DFT results

At the RPBE on rescaled r²SCAN geometries level, the Cu-S pair (Cu on Mo's site and S on Mo's site) in Mo (Im-3m) (108-site supercell, 3.06 Å apart, on lattice sites 3.15 Å apart, sharing 4 host neighbours) (remark: the same calculation in r2SCAN missed its lab check on indium's pairs in Cu and Ag) shows a pair binding energy (positive when binding is favorable) of 0.235 eV.